First-principles data

| Compound | Symmetry | Theory | Formation energy [eV/atom] |
|---|---|---|---|
| TaAu2 | P6/mmm | optB86b-vdW | -0.1 |